DFT-PBEsol predicts that a neutral vacant silver site (Va_Ag) in orthorhombic Mg5Ag2Zn in Pbam (32-atom cell, chemical potentials of the pure elements) has a ΔEf of 0.83 eV.
SevenNet-0 (machine-learned potential) gives lithium incorporated on the cadmium sublattice (Li_Cd) (site 1 of 5) in monoclinic Cd5ZnS6 in Pm (on 1 of 20 sublattice sites) a substitutional energy of -0.39 eV.
DFT-PBEsol predicts that a (110)-oriented tetragonal Hf4C3N surface in P4/mmm (6.9 Å thin film) has a density of electronic states g(E) within roughly 0.2 eV on either side of the Fermi level of 0.174 states/eV per atom.
vdW-DF gives a (001)-oriented monoclinic CaLaCuTe3 surface in P2_1/m (9.6 Å thin film) an ionisation energy of 4.54 eV.
r2SCAN+rVV10 predicts that a neutral gallium-on-manganese antisite (Ga_Mn) in orthorhombic MnAu2Ga in Pmmm (32-atom cell, chemical potentials of the pure elements) (remark: doubtful: it includes the strain energy of another functional's geometry) has a ΔEf of 0.79 eV.
r2SCAN+D3(BJ) gives rhombohedral CsLaTe2 in R-3m a calculated band gap Eg of 1.97 eV.
hybrid DFT (HSE06) gives a neutral Sb vacancy (11-fold site) in Cs2Sb in Pnma (48-atom cell) (remark: doubtful: the result may have an error that comes from the set-up or the analysis) a maximum site-projected spin moment of 0.097 μB.
DFT (r2SCAN) predicts that Sn substituting for Al (site 2 of 3) in Sr2AuAg3Al4 in C222 (1 in 12) has a substitutional energy of -0.23 eV.
DFT-PBEsol predicts that manganese incorporated on the hafnium sublattice (Mn_Hf) (14-fold site) in orthorhombic Hf3GaC in Cmcm (5.56% Mn-doped) has a spin polarization near the Fermi level of 0.53 %.
rVV10 predicts that Cl substituting for S (site 4 of 7) in Hf3TaS7Se in P3m1 (1 in 28) (remark: doubtful: the average over energy may be far from the value at the Fermi level itself, and can even change the other way) has a density of electronic states g(E) within roughly 0.4 eV on either side of the Fermi level of 0.188 states/eV per atom.
DFT (LDA) predicts that orthorhombic Mn2Co3Al in Cmmm has a density of electronic states g(E) within roughly 0.2 eV on either side of the Fermi level of 0.480 states/eV per atom, a spin polarization near the Fermi level of 87.19 % and a maximum site-projected spin moment of 2.576 μB.
DFT (r2SCAN) predicts that the (110) surface of Nb4VIr5 in P4/mmm (4.0 Å film) has a surface formation energy of 2.83 J/m^2.